Computed values

When the removal of one surface atom as WI2(g) on I-covered W(110) at a coverage of 10.6 I atoms/nm², starting from the clean surface (periodic surface cell, 0.85 nm² in area) is calculated with r2SCAN+rVV10 (remark: not checked against measurements; a rebuilt layer, which a real surface needn't reach; an upper bound), the E_removal (easiest site found, any ligands from the surface) is 3.31 eV.